Calculated properties

crystal	system	method	remark	increase in infrared intensity per cell (equivalent single line of the same height) [km/mol]
OH-terminated α-cristobalite SiO₂(101) with 4.9 single Si-OH groups per nm²	gain peak (mostly the bend of OH bonded to Si) in the infrared difference spectrum (after less before, reacting groups only, field normal to the surface, 20 cm-1 line width) of the step O-SiMe3* + ZrCp(NMe2)3 → O-Zr(C5H5)(NMe2)2* + SiMe3(NMe2) (earlier: SiMe3(NMe2) binds at O-H and loses NMe2 as HNMe2), in-plane cell area of 1.6 nm²	r²SCAN+rVV10	not checked against measurements; the product may have lower forms	65